Zn2Si2PAs3 (space group C2)
functional: r2SCAN
min. optical phonon freq. at Γ (imag. as negative): 86.52 1/cm
average ε∞: 10.58
orientationally averaged refractive index in the long-wavelength limit: 3.253

scandium molybdenum nitride (ScMoN3) (space group Ama2, No. 40)
functional: HSE06
min. optical phonon freq. at Γ (imag. as negative): 108.3 1/cm

Sr-Ag-Y compound SrAg2Y (space group Fm-3m, No. 225)
functional: HSE06
min. optical phonon freq. at Γ (imag. as negative): 58.12 1/cm

InGa3AlN5 (space group R3m)
functional: r2SCAN
min. optical phonon freq. at Γ (imag. as negative): 69.00 1/cm

BaPbBO3Br (space group P3), +2.4% biaxial strain in the (0001) plane, other dimensions held
functional: PBEsol
min. optical phonon freq. at Γ (imag. as negative): 48.32 1/cm
average ε∞: 3.365
orientationally averaged refractive index in the long-wavelength limit: 1.834
birefringence (ne − no): -0.042

Ti-Mo-Au compound Ti2MoAu (space group Fm-3m, No. 225)
functional: PBEsol
min. optical phonon freq. at Γ (imag. as negative): 161.3 1/cm

strontium silver platinum silicide (SrAgPtSi2) (space group I-4m2, No. 119)
functional: PBEsol
min. optical phonon freq. at Γ (imag. as negative): 74.67 1/cm
ρph(300 K) in the ab plane: 25.66 micro-ohm cm
phonon resistivity ρph parallel to c at T = 300 K: 16.33 micro-ohm cm
electron-phonon mass enhancement parameter λ: 0.486
electronic mean free path at T = 300 K: 6.615 nm

La4S2TeSeH4 (space group C2/m, No. 12), +1.5% isotropic strain within the (010) plane
functional: PBEsol
min. optical phonon freq. at Γ (imag. as negative): 79.72 1/cm
average ε∞: 8.457
orientationally averaged refractive index in the long-wavelength limit: 2.908